DFT results

DFT-r2SCAN predicts that antimony impurity on silicon site at an intrinsic (vacancy-type) Frank partial dislocation in Si [Fd-3m, #227] (Burgers vector 1/3⟨111⟩, line along ⟨110⟩, fault plane (111), core structure: 5/7 ring, with every atom fourfold, one defect per 15.4 Å of line) has a nearest-neighbour distance of Sb in the bulk, charge state +1 of 2.56 Å and a Löwdin charge of Sb in the bulk, charge state +1 of 0.34 e.